Computed values

Q: What does MACE-MPA-0 (machine-learned potential) give for NiSi (space group Pmmn, No. 59) (pressure: 4 GPa) (remark: doubtful: it relaxed to a cell whose proportions differ from the given one's by over 8%)?
A: The lowest q = 0 optical phonon frequency ν_opt (minus sign if imaginary) is 161.5 cm⁻¹.

Q: What does PET-OMat-S (machine-learned potential) give for ordered Mg0.2Zn0.8S (space group R3m, No. 160)?
A: The lowest q = 0 optical phonon frequency ν_opt (minus sign if imaginary) is 45.37 cm⁻¹.

Q: What does DFT-PBEsol give for cubic CaTiO3 (space group Pm-3m, No. 221) (remark: doubtful)?
A: The lowest q = 0 optical phonon frequency ν_opt (minus sign if imaginary) is -139.9 cm⁻¹.

Q: What does PET-OMAD-S (machine-learned potential) give for Ti2NbAl5 (space group Pmm2, No. 25)?
A: The lowest q = 0 optical phonon frequency ν_opt (minus sign if imaginary) is 159.7 cm⁻¹.

Q: What does DFT-PBEsol give for Ca3ZnSe4 (space group Pm-3m)?
A: The lowest q = 0 optical phonon frequency ν_opt (minus sign if imaginary) is -105.5 cm⁻¹.

Q: What does rev-vdW-DF2 give for In2AlAs3 (space group I-4m2, No. 119) (uniaxial strain ∥ [110]: -3%)?
A: The lowest q = 0 optical phonon frequency ν_opt (minus sign if imaginary) is 43.90 cm⁻¹.

Q: What does DFT-PBEsol give for zinc-blende Si0.5Ge0.5 (-1.5% equibiaxial strain in (001))?
A: The lowest q = 0 optical phonon frequency ν_opt (minus sign if imaginary) is 416.1 cm⁻¹.

Q: What does CHGNet 0.3.0 (machine-learned potential) give for Mn3O4 (space group F-43m, No. 216)?
A: The lowest q = 0 optical phonon frequency ν_opt (minus sign if imaginary) is -451.2 cm⁻¹.

Task: estimate the DFT-r2SCAN result for Sc2Si2O7 (space group P21/m, No. 11) (lattice parameters set to Y2Si2O7 values).
Answer: lowest q = 0 optical phonon frequency ν_opt (minus sign if imaginary) -101.9 cm⁻¹, mean electronic dielectric constant ε_∞ 3.335 and directionally averaged long-wavelength refractive index 1.826
In the lab, unstrained Sc2Si2O7 (thortveitite, C2/m) shows a refractive index of 1.809 (single crystal, at 589 nm, greatest principal value).

Task: estimate the PET-OMat-S (machine-learned potential) result for Ru2Pd2Si3Ge (space group Pm).
Answer: lowest q = 0 optical phonon frequency ν_opt (minus sign if imaginary) 98.02 cm⁻¹

Q: What does DFT-PBEsol give for MgHg2STe2 (space group P3m1)?
A: The lowest q = 0 optical phonon frequency ν_opt (minus sign if imaginary) is 18.03 cm⁻¹.

Task: estimate the DFT-PBE result for CsBaI3 (space group Pm-3m, No. 221).
Answer: lowest q = 0 optical phonon frequency ν_opt (minus sign if imaginary) -25.47 cm⁻¹

Q: What does DFT-PBE give for ZrTe (space group P-6m2, No. 187) (-0.75% equibiaxial strain in (0001))?
A: The lowest q = 0 optical phonon frequency ν_opt (minus sign if imaginary) is 198.3 cm⁻¹.

Q: What does rSCAN give for GaAlAsSb (space group P3m1)?
A: The lowest q = 0 optical phonon frequency ν_opt (minus sign if imaginary) is 53.39 cm⁻¹.

Task: estimate the DFT-PBEsol result for β-Sn3N4.
Answer: lowest q = 0 optical phonon frequency ν_opt (minus sign if imaginary) 32.05 cm⁻¹

Q: What does PET-OMat-S (machine-learned potential) give for V6AlSiC4 (space group P-6m2, No. 187)?
A: The lowest q = 0 optical phonon frequency ν_opt (minus sign if imaginary) is 87.70 cm⁻¹.